Computed values

## ZrMnGaC (P-6m2, hexagonal), on the lattice of TiMnGaC
DFT (PBEsol) results
⟨d_NN⟩: 2.161 angstrom
average distance from the Zr site to its 3 nearest neighbors: 2.216 angstrom

## K2LiCrH6 (P-3m1)
DFT (PBEsol) results
Hill-averaged shear modulus G_H: 9.91 GPa
Hill-averaged Young's modulus: 24.91 GPa
single-crystal elastic constant C11: 39.31 GPa
single-crystal elastic constant C12: 10.88 GPa
single-crystal elastic constant C13: -2.04 GPa
single-crystal elastic constant C33: 62.03 GPa

## SrCrPO2 (P4/mmm, tetragonal), at 4 GPa
r2SCAN meta-GGA results
mean atomic volume: 13.7 Å3/atom

## SrCaMg2Ag4 (Pmm2), +1.2% biaxial strain in the (010) plane
r2SCAN meta-GGA results
mean atomic volume: 24.8 Å3/atom

## CaPt2Au4 (I4/mmm, tetragonal)
HSE06 hybrid DFT results
density of states within about 0.2 eV of the Fermi energy: 0.292 states/eV per atom

## Cd5MgSTe5 (Pmm2, orthorhombic)
DFT (PBEsol) results
hole effective mass (harmonic mean over directions): 0.205 m0
median optical transition energy: 4.383 eV

## ScAl6GaP8 (P3m1)
DFT (PBEsol) results
ΔE_f: -0.57 eV/atom

## Mg3Al2SiO8 (Cm, monoclinic)
HLE16 results
calculated bandgap energy: 4.89 eV